Task: estimate the r2SCAN, against HSE06's band edges result for an interstitial N atom in Al$_{2}$Ge$_{2}$O$_{7}$ (C2/c, monoclinic).
Answer: donor ionization energy ΔE$_{D}$ from the conduction band edge 3.53 eV, acceptor ionisation energy (E$_{A}$ − E$_{V}$) 3.70 eV and distance of the deepest charge transition level from the closer band edge 2.09 eV